Simulation summary

Calculations on the (010) surface of CaPtAl (Pbcm) (7.5 Å film) with DFT-HSE06 yield a work function Φ of 3.2 eV. With DFT-HSE06, we obtain for the (010) face of C6NbTi5 (#12) (thickness t = 13.8 Å) a work function Φ of 3.8 eV. With DFT (LDA), we obtain for the (11-20) face of CGaTi6 (#148) (thickness t = 3.9 Å) a work function Φ of 3.4 eV. With r²SCAN+D3(BJ), we obtain for the (100) surface of CuGaAl (P4/nmm) (4.1 Å film) (remark: doubtful) a work function Φ of 4.6 eV. Calculations on the (100) surface of ScRhCu2 (I4/mmm) (5.5 Å film) with DFT-r2SCAN yield a work function Φ of 4.1 eV. With WC, we obtain for the (0001) face of AlSiTa (#153) (thickness t = 9.0 Å) a work function Φ of 4.2 eV. Calculations on a (10-10)-oriented slab of CHf2Zn (~8 Å thick, indexed on the ordered crystal's axes, outermost Zn replaced by In) with DFT-r2SCAN yield a work function Φ of 4.0 eV. Calculations on the (010) surface of V2Ti2O7 (C2/m) (4.3 Å film) with DFT-PBEsol yield a work function Φ of 4.1 eV. Calculations on the (11-20) face of ordered Hf0.5Ti0.5VN2 (#160) (thickness t = 7.5 Å) with r²SCAN+SOC yield a work function Φ of 3.3 eV. With r²SCAN+D3(BJ)-ATM, we obtain for the (100) face of Rh2YZn2 (#127) (thickness t = 10.8 Å) a work function Φ of 4.4 eV. Calculations on a (110)-oriented slab of GePtRu3Si3 (≈11 Å thick, Si → V substitution at the outermost Si sites) with EV93 yield a work function Φ of 4.1 eV. Calculations on the (110) face of CoGa4Sc5 (#123) (thickness t = 4.5 Å) with DFT-HSE06 yield a work function Φ of 3.5 eV. Calculations on the (100) surface of HfTi2N (Cmmm) (9.1 Å film) with DFT-HSE06 yield a work function Φ of 4.4 eV. With DFT-r2SCAN, we obtain for the (100) face of Nb5Pd2 (#139) (thickness t = 8.2 Å) a work function Φ of 3.8 eV. Calculations on the (100) face of Al5AuPtSr (#44) (thickness t = 8.2 Å) with vdW-DF2 yield a work function Φ of 3.8 eV. With DFT-PBEsol, we obtain for the (110) face of Sn4Sr (#63) (thickness t = 9.1 Å) a work function Φ of 3.3 eV. With DFT-r2SCAN, we obtain for the (110) surface of rock-salt SnAs (Fm-3m) (16.2 Å film) a work function Φ of 4.7 eV. With DFT-r2SCAN, we obtain for the (100) face of Mo4V (#12) (thickness t = 6.3 Å) a work function Φ of 4.1 eV. Calculations on the (110) surface of Rh5Ni (P4/mmm) (5.7 Å film) with BEEF-vdW yield a work function Φ of 5.1 eV. With DFT-PBEsol, we obtain for the (010) face of BiSe6Sn5 (#12) (thickness t = 18.6 Å) a work function Φ of 4.0 eV. Calculations on the (11-20) surface of Ca3La2 (R-3m) (7.5 Å film) with DFT-HSE06 yield a work function Φ of 2.8 eV. With DFT-r2SCAN, we obtain for the (001) surface of Ir2Pt (Cmcm) (9.6 Å film) a work function Φ of 5.7 eV. With DFT (LDA), we obtain for the (100) face of C2CaRhRu (#119) (thickness t = 14.8 Å) a work function Φ of 5.0 eV. With PBEsol+D3(BJ), we obtain for the (010) face of BiInSn3 (#11) (thickness t = 8.0 Å) (remark: doubtful: the cells may differ in a second way, such as a distortion that only some of them made, so their differences needn't come from the stated change) a work function Φ of 4.1 eV. Calculations on the (010) surface of V3C2 (Cmcm) (13.9 Å film) with DFT-r2SCAN yield a work function Φ of 4.7 eV. Calculations on the (11-20) face of AgCo2Cu (#160) (thickness t = 3.9 Å) with HSE12s (remark: doubtful: the run may have ended in a false, metastable or unconverged electronic or spin state) yield a work function Φ of 3.8 eV. With optB88-vdW, we obtain for the (001) face of Au6Hf2Ru (#12) (thickness t = 12.4 Å) a work function Φ of 4.5 eV. With rev-vdW-DF2, we obtain for a (001)-oriented slab of Ir2Rh (approximately 11 Å thick) a work function Φ of 5.6 eV. With DFT-r2SCAN, we obtain for the (110) face of Co2La6N (#12) (thickness t = 7.5 Å) a work function Φ of 2.5 eV. With optPBE-vdW, we obtain for the (10-10) surface of La3NiIn3Ge2 (P-62m) (6.5 Å film) a work function Φ of 3.2 eV. With DFT-PBEsol, we obtain for the (110) face of AgAuCu2 (#47) (thickness t = 6.6 Å) a work function Φ of 4.9 eV. With DFT-HSE06, we obtain for the (100) face of Co2IrRh (#119) (thickness t = 7.2 Å) a work function Φ of 4.5 eV.